Formula  Symmetry  System  Functional  Surface energy γ [J/m²]
CaPtCu  Imma  (011) surface plane  DFT (PBEsol)  1.35